Computed values

PET-MAD (a learned potential) gives Si migration along the Si⁰-Si³⁺-O path at the Si(111)/SiO$_2$ interface (model A, entry 12, Si-Si bond length 2.39 Å, Si-O-Si bond angle 133°) a form. energy w.r.t. the atom in c-Si of 3.97 eV and a migration barrier E$_m$ of 0.205 eV.